Calculated properties

1. surface reaction MoO2(CH3)I(ads) + H(ads) → MoO2I(ads) + CH4(ads) on Mo(110): r2SCAN+rVV10//rev-vdW-DF2 (remark: the same calculation in rev-vdW-DF2 missed its lab check; the saddle is only one stage's, and another may be higher; DFT didn't follow the whole path) ΔE‡ from the separately adsorbed reactants 0.75 eV
2. surface reaction CH3C(O)NCH(ads) + O(ads) → CH3C(O)NC(ads) + OH(ads) on Ru(0001): RPBE//rev-vdW-DF2 ΔE‡ from the separately adsorbed reactants 1.68 eV